## tetragonal Pt6Si2As in No. 139
r2SCAN results
E_form: -0.6 eV/atom

## orthorhombic GePBr in No. 58
r2SCAN results
E_form: -0.3 eV/atom